DFT results

Crystal; Space group; Case; Theory; Remark; Computed minimum vertical band gap [eV]
In2Ga3AsSb4; Imm2; (010) surface, 6.6 Å film; HSE06; -; 0.531
rhombohedral ZnInAsTe; R3m, No. 160; -; PBEsol; -; 0.234
tetragonal MgBeSe2; I-42d, No. 122; -; PBEsol; -; 2.599
orthorhombic Pb3CdSeTe3(010) slab; Amm2, No. 38; 13.2 Å thick layer; r2SCAN; doubtful: the cell's symmetry or starting geometry may have kept it from a lower structure; 0.538
orthorhombic ordered Sn0.5Ge0.5O2(001) slab; Pmmm, No. 47; 9.8 Å thick layer; HISS; -; 3.645
Sr2P; R-3m; (11-20) surface, 8.8 Å film; HSE06; doubtful: the gap is so narrow that the bands may be crossed or inverted; 0.410
tetragonal ordered BeSn0.5Ge0.5P2; I-4, No. 82; -; vdW-DF2; -; 1.413
Cd2Zn2Se3Te; R3m; -; PBEsol; -; 0.388
tetragonal CdGeN2 (cadmium germanium nitride); I-42d, No. 122; (110) slab, 5.2 Å thick layer; HSE06; -; 2.183
Hg3SSe2; Cc; (010) surface, 12.8 Å film; HSEsol; -; 0.927
monoclinic Ta2W3S8Se2; Cm, No. 8; atomically thin sheet, thickness 1 layer; rVV10; -; 0.295
trigonal ordered InTe0.5Se0.5; P-3m1, No. 164; -; GW (G0W0 from r²SCAN); -; 1.143
monoclinic ordered In0.25Al0.75Sb; Cm, No. 8; -; LDA; -; 0.859
monoclinic SrSbS2I(110) slab; P21/m, No. 11; 16.8 Å thick layer; PBEsol; doubtful: the cells may differ in a second way, such as a distortion that only some of them made, so their differences needn't come from the stated change; 1.903
cubic Cs2ThI6; Fm-3m, No. 225; -; HSE06; -; 4.036
BaMgS2; -; (001) film, about 9 Å thick (on the ordered crystal's own axes), with Sr for the outermost Ba; PBEsol; -; 2.428
monoclinic BaAuBiSe3; P21/m, No. 11; -; r2SCAN; -; 0.980
K2NiF6; Fm-3m; (110) surface, 11.4 Å film; r2SCAN; -; 2.234
monoclinic Zr2Sn3Se10; C2/m, No. 12; atomically thin sheet, 2-layer stack; rVV10; -; 0.688
Ge2SeTe; Pmc21; sheet, 2 layers; HSE12; doubtful: the cells may differ in a second way, such as a distortion that only some of them made, so their differences needn't come from the stated change; 1.050
Ba2CdB2O6; -; (100)-oriented film, ca. 8 Å thick, outermost barium exchanged for calcium; r2SCAN; -; 3.064
Rb2AuCuTe2; -; (100)-oriented film, roughly 8 angstroms thick, using the ordered phase's crystallographic axes, outermost rubidium atoms replaced by potassium; HSE06; -; 2.168
orthorhombic Ba2CdP2(100) slab; Cmc21, No. 36; 6.7 Å thick layer; HSE06; -; 1.351
cobaltite (cobalt arsenic sulfide); -; (010) slab, 16.5 Å thick layer; HSEsol; -; 1.102
monoclinic ordered Mg0.5Cd0.5S0.75Se0.25(010) slab; Cm, No. 8; 6.2 Å thick layer; PBEsol; -; 2.384
monoclinic Ba2Ag2S2Se; C2/m, No. 12; -; r²SCAN+SOC; -; 1.469
rhombohedral Zn2In2O5; R3m, No. 160; -; r2SCAN; -; 1.306
monoclinic Cs2Cd2OSe2(010) slab; C2/m, No. 12; 6.5 Å thick layer; r2SCAN; -; 2.074
triclinic PdSeICl; P-1, No. 2; atomically thin sheet, thickness 1 layer; HSE06; -; 2.236
monoclinic BaO6Br2(110) slab; C2/c, No. 15; 12.3 Å thick layer; r²SCAN+rVV10; -; 4.706
CaBi2S4; R-3m; sheet, 1 layer; HSE06+D3; -; 2.611
MgZn4Se4Te; Imm2; (100) surface, 8.2 Å film; HSEsol; -; 2.539